{"compound": "unsupported c-HfO2(111) film (P-43m, 8 cation layers)", "system": "no adsorbates, symmetry imposed", "method": "r2SCAN on r2SCAN+rVV10 geometries", "remark": "not checked against measurements", "energy of the crystal that it was cut from relative to the bulk monoclinic (P21/c) phase [meV per cation]": 176.4}